Computed values

Calculations on a neutral Ag-on-Ga antisite (next to 2 Ag and 10 Ga) in cubic AgGa$_{7}$ (Fm$\bar{3}$m) (supercell size: 32 atoms) with r2SCAN meta-GGA (remark: doubtful) yield a DOS within ~0.4 eV of E$_{F}$ of 0.337 states/eV per atom.
With r2SCAN+SOC, we obtain for tetragonal TaWIr$_{6}$ (P4/mmm) a DOS within ~0.4 eV of E$_{F}$ of 0.436 states/eV per atom.
Calculations on a substitutional P impurity at the C site (site 1 of 2) in monoclinic Nb$_{2}$VCN$_{2}$ (Pm) (1 in every 4 substituted) with HSE12s yield a DOS within ~0.4 eV of E$_{F}$ of 0.348 states/eV per atom.
With DFT (PBEsol), we obtain for a neutral Ge-on-Ru antisite in tetragonal LaRu$_{2}$GeP (I4mm) (supercell size: 25 atoms) a DOS within ~0.4 eV of E$_{F}$ of 0.529 states/eV per atom.
With HSE06 hybrid DFT, we obtain for Ga substituting for V in VSnS2Se2 (P-3m1) (1 in 4) a DOS within ~0.4 eV of E$_{F}$ of 0.201 states/eV per atom, a spin polarisation near the Fermi level of 48.28 %, a net spin magnetisation per cell of 2.595 Bohr magnetons and a maximum site-projected spin moment of 1.288 Bohr magnetons.
Calculations on Sb substituting for Se (site 4 of 4) in 4H-NbSe2 (P-6m2) (1 in 24) with DFT-LDA yield a DOS within ~0.4 eV of E$_{F}$ of 0.763 states/eV per atom.
Calculations on a neutral Y vacancy (next to 3 Sb and 3 Te) in triclinic Y$_{6}$Sb$_{2}$AsTe$_{3}$ (P$\bar{1}$) (supercell size: 36 atoms) with r2SCAN+SOC yield a DOS within ~0.4 eV of E$_{F}$ of 0.320 states/eV per atom.
Calculations on monoclinic Y$_{6}$As$_{5}$S (C2/m) with LDA (VWN) yield a DOS within ~0.4 eV of E$_{F}$ of 0.186 states/eV per atom.
With r2SCAN meta-GGA, we obtain for Zn substituting for Al (site 3 of 4) in NbMoCoAl9 (P312) (1 in 27) a DOS within ~0.4 eV of E$_{F}$ of 0.628 states/eV per atom.
Calculations on a neutral Au-on-Zn antisite in triclinic La$_{8}$AuZn$_{2}$ (P$\bar{1}$) (supercell size: 33 atoms) with HSEsol yield a DOS within ~0.4 eV of E$_{F}$ of 0.866 states/eV per atom.
Calculations on rhombohedral LaScTi$_{2}$O$_{6}$ (R3) with r2SCAN meta-GGA yield a DOS within ~0.4 eV of E$_{F}$ of 0.437 states/eV per atom, a spin polarisation near the Fermi level of 97.52 % and a maximum site-projected spin moment of 0.960 Bohr magnetons.
Calculations on cubic IrIn$_{2}$ (Fm$\bar{3}$m) with r2SCAN+D3(BJ)-ATM+SOC yield a DOS within ~0.4 eV of E$_{F}$ of 0.466 states/eV per atom.
Calculations on hexagonal V$_{3}$Mo$_{5}$N$_{8}$ (P$\bar{6}$m2) with HSE06 hybrid DFT yield a DOS within ~0.4 eV of E$_{F}$ of 0.317 states/eV per atom.
With LAK, we obtain for a substitutional Si impurity at the Al site in hexagonal SrPt$_{3}$Al$_{2}$ (P6/mmm) (with 8.33% silicon) a DOS within ~0.4 eV of E$_{F}$ of 0.273 states/eV per atom.
Calculations on tetragonal Sc$_{5}$Ru$_{4}$Ga (P4/mmm) with r2SCAN-L yield a DOS within ~0.4 eV of E$_{F}$ of 0.693 states/eV per atom.
Calculations on AgSn2Sb3 (Cc) with DFT (PBEsol) yield a DOS within ~0.4 eV of E$_{F}$ of 0.179 states/eV per atom.
With SG4, we obtain for a substitutional Ba impurity at the Sr site (next to 4 Ag and 3 Ga) in monoclinic Sr$_{2}$AgGa (P2$_{1}$/m) (1 in every 16 substituted) a DOS within ~0.4 eV of E$_{F}$ of 0.733 states/eV per atom.
Calculations on a neutral Sb vacancy in cubic Pd$_{3}$Sb$_{2}$S$_{2}$ (I2$_{1}$3) (supercell size: 28 atoms) with r2SCAN meta-GGA yield a DOS within ~0.4 eV of E$_{F}$ of 0.288 states/eV per atom.
With HSE06 hybrid DFT, we obtain for a neutral N interstitial in Au12CuIn3 (Amm2) (32-atom cell) a DOS within ~0.4 eV of E$_{F}$ of 0.247 states/eV per atom.
With rVV10, we obtain for a substitutional Br impurity at the S site (site 3 of 7) in triclinic TaW$_{3}$S$_{7}$Te (P1) (1 in every 14 substituted) a DOS within ~0.4 eV of E$_{F}$ of 0.224 states/eV per atom.
With DFT (PBEsol), we obtain for a neutral Cd vacancy (site 2 of 2) in tetragonal Cd$_{3}$SnS$_{4}$ (P4/mmm) (supercell size: 32 atoms) a DOS within ~0.4 eV of E$_{F}$ of 0.193 states/eV per atom.
Calculations on a neutral Si vacancy in rhombohedral Ba$_{3}$Cu$_{3}$Si$_{2}$ (R$\bar{3}$m) (supercell size: 32 atoms) with BEEF-vdW yield a DOS within ~0.4 eV of E$_{F}$ of 0.519 states/eV per atom.
Calculations on a substitutional Pb impurity at the In site in trigonal HfPdIn (P31m) (1 in every 9 substituted) with r2SCAN+SOC yield a DOS within ~0.4 eV of E$_{F}$ of 0.451 states/eV per atom.
With WC, we obtain for MnCo2Al (Fm-3m) a DOS within ~0.4 eV of E$_{F}$ of 0.717 states/eV per atom, a spin polarisation near the Fermi level of 66.70 % and a maximum site-projected spin moment of 2.576 Bohr magnetons.